amorphous Fe67P18B15 | r²SCAN (remark: a learned potential made the glass) | phonon heat capacity C$_v$(100 K) in the harmonic approximation 0.239 kJ/(kg K) | phonon heat capacity C$_v$(150 K) in the harmonic approximation 0.346 kJ/(kg K) | phonon heat capacity C$_v$(200 K) in the harmonic approximation 0.411 kJ/(kg K) | phonon heat capacity C$_v$(250 K) in the harmonic approximation 0.452 kJ/(kg K) | phonon heat capacity C$_v$(300 K) in the harmonic approximation 0.479 kJ/(kg K) | phonon heat capacity C$_v$(400 K) in the harmonic approximation 0.511 kJ/(kg K)
amorphous Fe85.4B13.2Hf1.4 | r²SCAN (remark: a learned potential made the glass) | phonon heat capacity C$_v$(500 K) in the harmonic approximation 0.467 kJ/(kg K) | phonon heat capacity C$_v$(600 K) in the harmonic approximation 0.474 kJ/(kg K)